DFT results

HSE06 ΔSCF on r²SCAN geometries predicts that an In atom (neighbours O at 2.14, 2.14, 2.17, 2.20 and 2.23 Å; nearest metal Zn at 3.13 Å; 2.63 Å from the defect) at interstitial H (charge +1; as a hydroxyl; nearest metals Ga at 2.3 Å, Ga at 2.4 Å, In at 2.6 Å, Ga at 3.0 Å and Ga at 3.0 Å) in a-InGaZnO₄ model prepared by cooling at 3 K/ps (remark: not checked against measurements; a learned potential made the glass; without the cell's charged background, about 0.2 eV higher per unit of positive charge) has a core-level In 3d binding-energy shift (relative to its element's mean in the defect-free film) of 0.61 eV.

r²SCAN ΔSCF gives the metal atom (of those within 4 Å) whose 1s level changes most at interstitial H (charge +1) in amorphous In2O3 (remark: not checked against measurements; a learned potential made the glass; without the cell's charged background, about 0.2 eV higher per unit of positive charge; some sites aren't minima in HSE06; some sites include a lasting rearrangement of the glass) a core-level In 3d binding-energy shift (relative to its element's mean in the defect-free film, mean over 16 sites where that is In) of 0.27 eV, a core-level In 3d binding-energy shift (relative to its element's mean in the defect-free film, lowest of 16 sites where that is In) of -0.13 eV, a core-level In 3d binding-energy shift (relative to its element's mean in the defect-free film, highest of 16 sites where that is In) of 0.86 eV, a core-level In 3d binding-energy shift (relative to its element's mean in the defect-free film, mean over the 8 sites where it's bonded to 5 O) of 0.31 eV and a core-level In 3d binding-energy shift (relative to its element's mean in the defect-free film, mean over the 7 sites where it's bonded to 6 O) of 0.13 eV.